DFT results

the reaction Al(CH3CH(CH3)O)(N(CH3)2)* → Al(CH3CH(CH3)O)* + N(CH3)2* on Al-terminated γ-TiAl(110) was studied in rev-vdW-DF2, where its Al-N distance in the transition state (breaking bond) equals 3.28 Å, its magnitude of the transition state's imaginary frequency (rigid slab) equals 83 cm-1, its net Bader charge on the adsorbate in the transition state equals -0.97 e and its zero-point correction to the forward barrier equals -0.05 eV.
the ligand dissociation step Al(N(CH₃)₂)F₂_ads → AlF₂_ads + N(CH₃)₂_ads on the Al-terminated RuAl(100) slab was studied in rev-vdW-DF2, where its Al-N distance in the transition state (breaking bond) equals 3.08 Å, its magnitude of the transition state's imaginary frequency (rigid slab) equals 148 cm-1, its net Bader charge on the adsorbate in the transition state equals -0.57 e and its zero-point correction to the forward barrier equals -0.06 eV.
the reaction Al(N(CH3)2)2F* → Al(N(CH3)2)F* + N(CH3)2* on Al/Ir-terminated IrAl(110) was studied in rev-vdW-DF2, where its Al-N distance in the transition state (breaking bond) equals 2.87 Å, its magnitude of the transition state's imaginary frequency (rigid slab) equals 151 cm-1, its net Bader charge on the adsorbate in the transition state equals -0.17 e and its zero-point correction to the forward barrier equals -0.06 eV.
the reaction Al(Me-amd)* → Al* + Me-amd* on Ir(111) (Me-amd: N,N'-dimethylacetamidinate) was studied in rev-vdW-DF2, where its Al-N distance in the transition state (breaking bond) equals 2.64 Å, its magnitude of the transition state's imaginary frequency (rigid slab) equals 131 cm-1, its net Bader charge on the adsorbate in the transition state equals 0.95 e and its zero-point correction to the forward barrier equals 0.02 eV.
Within rev-vdW-DF2, the step Al(N(CH₃)₂)(C₂H₅)* → Al(C₂H₅)* + N(CH₃)₂* on the Al/Sc-terminated Al₃Sc(111) surface (remark: the saddle has no imaginary mode on a rigid slab) is found to have a Al-N distance in the transition state (breaking bond) of 3.23 Å and a zero-point correction to the forward barrier of -0.05 eV.
the reaction Al(CH2CHCH2)(N(CH3)2)* → Al(CH2CHCH2)* + N(CH3)2* on Al/Co-terminated CoAl(110) was studied in rev-vdW-DF2, where its Al-N distance in the transition state (breaking bond) equals 3.37 Å, its magnitude of the transition state's imaginary frequency (rigid slab) equals 107 cm-1, its net Bader charge on the adsorbate in the transition state equals -0.35 e and its zero-point correction to the forward barrier equals -0.06 eV.
Within rev-vdW-DF2, the reaction Al(N(CH3)2)(Cp)* → Al(Cp)* + N(CH3)2* on Al-terminated Al3Ti(110) is found to have a Al-N distance in the transition state (breaking bond) of 3.27 Å, a magnitude of the transition state's imaginary frequency (rigid slab) of 45 cm-1, a net Bader charge on the adsorbate in the transition state of -0.76 e and a zero-point correction to the forward barrier of -0.03 eV.
the reaction Al(iPr-amd)(C2H5)* → Al(C2H5)* + iPr-amd* on Al/Ni-terminated NiAl(110) (iPr-amd: N,N'-diisopropylacetamidinate) was studied in rev-vdW-DF2, where its Al-N distance in the transition state (breaking bond) equals 2.59 Å, its magnitude of the transition state's imaginary frequency (rigid slab) equals 114 cm-1, its net Bader charge on the adsorbate in the transition state equals 0.06 e and its zero-point correction to the forward barrier equals -0.02 eV.
the surface reaction AlH₂(N(CH₃)₂)(ads) → AlH₂(ads) + N(CH₃)₂(ads) on Mo(110) was studied in rev-vdW-DF2, where its Al-N distance in the transition state (breaking bond) equals 2.46 Å, its magnitude of the transition state's imaginary frequency (rigid slab) equals 185 cm-1, its net Bader charge on the adsorbate in the transition state equals -0.32 e and its zero-point correction to the forward barrier equals -0.04 eV.
the reaction Al(Me-amd)* → Al* + Me-amd* on Al-terminated θ-CuAl2(001) (Me-amd: N,N'-dimethylacetamidinate) was studied in rev-vdW-DF2, where its Al-N distance in the transition state (breaking bond) equals 2.70 Å, its magnitude of the transition state's imaginary frequency (rigid slab) equals 69 cm-1, its net Bader charge on the adsorbate in the transition state equals -0.78 e and its zero-point correction to the forward barrier equals 0.03 eV.
Within rev-vdW-DF2, the reaction Al(N(CH3)2)2(Cp)* → Al(N(CH3)2)(Cp)* + N(CH3)2* on Al/Rh-terminated RhAl(110) is found to have a Al-N distance in the transition state (breaking bond) of 3.25 Å, a magnitude of the transition state's imaginary frequency (rigid slab) of 85 cm-1, a net Bader charge on the adsorbate in the transition state of -0.34 e and a zero-point correction to the forward barrier of -0.05 eV.
the elementary step *AlH₂(N(CH₃)₃) → *AlH₂ + *N(CH₃)₃ on the Al termination of Al₃Ta(110) was studied in rev-vdW-DF2, where its Al-N distance in the transition state (breaking bond) equals 3.13 Å, its magnitude of the transition state's imaginary frequency (rigid slab) equals 24 cm-1, its net Bader charge on the adsorbate in the transition state equals -0.33 e and its zero-point correction to the forward barrier equals -0.04 eV.